Simulation summary

A Si atom (bonded to 3 O at 1.63 to 1.64 Å and 1 Si at 2.32 Å; bonded to the added O; 0.3 Å into the Si from the interface) at a regular Si-Si bond with added O (charge 0; 1.5 Å into the Si from the interface) in a stack of atomistic model 3 of SiO2 on the (001) surface of silicon was studied in r2SCAN ΔSCF on HSE06 geometries (remark: atoms' shifts narrowly missed their lab check; one small model of the interface; the frozen core made Si's shifts 12% too large in test molecules), where its ΔE_B(Si 2p) referenced to the mean E_B inside the Si without the defect equals 2.72 eV.